We ran PBEsol on Bi_Se in rhombohedral ordered ZnSe0.5Te0.5 in R3m (14.3% Bi-doped) and found that its length of lattice vector a is 4.175 angstrom, its c lattice constant is 20.26 angstrom, its average nearest-neighbor distance at the 4-coordinate dopant site is 2.655 angstrom and its volumetric strain based on volume per atom is 1.950 %.

When tetragonal NaZn2Ga2 in I4/mmm is calculated with PET-MAD-S 1.6 (machine-learned potential), the heat of formation is -0.12 eV per atom.